Calculated properties

| compound | symmetry | system | method | result |
|---|---|---|---|---|
| Mn3B10 | C2/m | no spin | DFT-r2SCAN | formation energy -0.22 eV/atom |
| K2Mn3Br2Cl6 | R-3m | - | r2SCAN+U+rVV10 | volume 27.3 Å³/atom |